[r2SCAN] Re2BaP2(001) surface (I4/mmm), alternative slab cut: surface energy = 1.07 J/m^2
[PBEsol ΔSCF estimate, scaled to measurement] AlSrH4I (P-1): estimated lowest 4f→5d absorption energy of Ce³⁺ = 2.93 eV
[r2SCAN] LaPdGa3 (I4mm): formation enthalpy = -0.80 eV per atom
[r2SCAN] Lu2SF4 (P4/mbm): net spin moment = 0.00 μB/atom